r2SCAN + harmonic transition-state theory gives a near-interface Ge dangling bond with three Ge back-bonds at GeO2/Ge(001) (1.5 Å into the Ge from interface 2, total charge 0, reaction: Ge-H → bare Ge + H in a nearby bond) (remark: one path at one site in one model; only H's modes are counted; no tunnelling; not checked against measurements) a forward kinetic isotope effect, k_H/k_D, at 125 °C of 1.8, a forward kinetic isotope effect, k_H/k_D, at 400 °C of 1.6, a H/D KIE for the reverse step at 125 °C of 1.5 and a H/D KIE for the reverse step at 400 °C of 1.4.
r2SCAN + harmonic transition-state theory gives a Si-centred dangling bond with mixed Si₂Ge back-bonding near SiO2 on Si-strained Si0.5Ge0.5(001) (0.8 Å into the Si0.5Ge0.5 from interface 2, total charge 0, reaction: Si• + HF → Si-F + H) (remark: one path at one site in one model; the released atom ends up bonded, not free; only H's modes are counted; no tunnelling; not checked against measurements) a forward kinetic isotope effect, k_H/k_D, at 125 °C of 4.4, a forward kinetic isotope effect, k_H/k_D, at 400 °C of 2.5, a H/D KIE for the reverse step at 125 °C of 2.2 and a H/D KIE for the reverse step at 400 °C of 1.7.